Simulation summary

formula; case; functional; remark; energy of the oxygen vacancy filling reaction with half a molecule of N₂ (defect charge 0 unfilled and -1 filled, Fermi level at the conduction band minimum, negative if favoured) [eV]; energy of the oxygen vacancy filling reaction with half a molecule of N₂ (defect charge +2 unfilled and -1 filled, Fermi level at the conduction band minimum, negative if favoured) [eV]
N_O in a-InGaZnO₄; parent site O, CN = 3: Zn (1.96 Å), In (2.03 Å), In (2.08 Å); r2SCAN; "a learned potential made the glass; not checked against measurements, and a related check on crystals missed; one site in one model; in a larger cell the conduction band may take its electrons"; 1.21; 1.36